DFT results

Formula & Space group & System & Method & Remark & Result \\
\hline
Sn4SbAs2 & I-42m & (101) surface, 10.5 Å film & HSE12s & - & calculated band gap 0.00 eV \\
tetragonal VMoNi8 & P4/m & - & MACE-MPA-0 (machine-learned potential) & - & volume 11.5 Å³/atom \\
tetragonal Ti4TaRu5 (110) & P4/mmm & 4.3 Å film & AM05 & doubtful & density of states within about 0.2 eV of the Fermi level 0.624 states/eV per atom \\
tetragonal CaPtAuAl2 & P4/nmm & neutral interstitial N, 30-atom cell, from the pure elements & r²SCAN+SOC & doubtful: it includes the strain energy of another functional's geometry & formation energy 0.07 eV \\
MgInBi & F-43m & neutral Mg interstitial, 24-atom cell & DFT (PBEsol) & - & calculated gap between filled and empty levels 0.000 eV \\
Ca2AuGa & Amm2 & (010) surface, 6.1 Å film & HISS & - & work function 3.22 eV \\
orthorhombic Ca2IrO4 & Cmmm & - & DFT (PBEsol) & - & elastic Debye temperature 433.4 K \\
hexagonal Sc5As3 & P63/mcm & - & HISS & - & density of states within about 0.4 eV of the Fermi level 0.537 states/eV per atom \\
tetragonal LaCuPdSb2 & P4/nmm & neutral vacant Sb site (4-fold site), 40-atom cell & HSE06 hybrid DFT & - & density of states within about 0.4 eV of the Fermi level 0.323 states/eV per atom \\
tetragonal Na3AuO2 & P42/mnm & Cd incorporated on the Au sublattice, 1 in 8 & DFT (PBEsol) & - & substitution energy 0.85 eV \\
orthorhombic Ti2RuNiGe2 (100) & Pmn21 & 3.8 Å film & r2SCAN meta-GGA & - & surface energy 1.94 J/m2 \\
Ba2SrAg6 & P-31m & neutral C interstitial, 27-atom cell, from the pure elements & r²SCAN+D3(BJ)-ATM+SOC & doubtful: it includes the strain energy of another functional's geometry & formation energy 3.25 eV \\
tetragonal YNiZnSi2 (100) & I-4m2 & 5.9 Å film & MACE-MPA-0 (machine-learned potential) & - & surface energy 1.46 J/m2 \\
L12 TaIr3 & Pm-3m & Cd incorporated on the Ta sublattice, 1 in 8 & r2SCAN meta-GGA & - & density of states within about 0.4 eV of the Fermi level 0.475 states/eV per atom \\
kappa-Zr9Mo4O3 & - & - & HSE06 hybrid DFT & - & formation energy -1.13 eV/atom \\
orthorhombic RbBeF3 (001) & P212121 & 6.3 Å film & HSEsol & - & calculated band gap 8.27 eV \\
tetragonal BeCN2 & I-42d & - & DFT (PBEsol) & - & calculated smallest direct gap 4.347 eV \\
tetragonal Sc5SiS4 (110) & I4/m & 11.6 Å film & HSE06 hybrid DFT & doubtful: it includes the strain energy of another functional's geometry & surface energy 0.86 J/m2 \\
hexagonal Zr3PdNiCuAl3 & P-6 & - & r2SCAN meta-GGA & - & formation energy -0.66 eV/atom \\
tetragonal ScAg8 & I4/mmm & - & BLYP & - & density of states within about 0.2 eV of the Fermi level 0.523 states/eV per atom \\
tetragonal Y5AgCu2 & I4/mcm & neutral vacant Cu site, 32-atom cell & r2SCAN meta-GGA & - & mean outward shift of the defect site's first shell of neighbours 0.013 Å; largest shift of a host atom 0.223 Å \\
trigonal Cd3Hg3S4Te2 & P3m1 & Bi incorporated on the Te sublattice (site 1 of 2), 1 in 6 & DFT-LDA & doubtful: it includes the strain energy of another functional's geometry & substitution energy 1.02 eV \\
trigonal Ga2Al2As3Sb & P3m1 & neutral vacant As site (next to 1 Al and 3 Ga), 32-atom cell, from the pure elements & DFT (PBEsol) & doubtful & formation energy 2.76 eV \\
ZnO & Pbca & (100) surface, 8.2 Å film & HSE06 hybrid DFT & - & mean distance to the nearest neighbour 1.887 Å; distance between the film's outermost nuclei 5.847 Å; shortest distance between two atoms 1.840 Å \\